Computed values

formula; symmetry; theory; result
LiPb2O2Cl; Cm; r2SCAN+rVV10; "theoretical density 6.50 g/cm3; formation energy with respect to competing phases 29 meV/atom; crystal binding energy relative to isolated atoms 4.00 eV per atom"
LaGdFeSi2; No. 12; DFT (PBE); ΔE_f -0.61 eV per atom